First-principles data

Formula  System  Theory  Remark  Internuclear distance of the aluminum-fluorine bond [angstrom]  Shortest Al-O bond distance [angstrom]  Largest bonded Al–O distance [angstrom]
amorphous Al2O3 with 7.2 F per nm²  surface Al atom (bonded to F and 3 O; 1.6 Å below the adsorbate-free surface's top heavy atom) beside intact adsorbed AlEt3, coverage 0.90 per nm²  r²SCAN+rVV10  one small patch, and a learned potential made the glass; the surface is metastable, as it has a lower form; partly dissociated, with a bond stretched by over 18%; a bond of the surface opens  1.66  1.77  1.85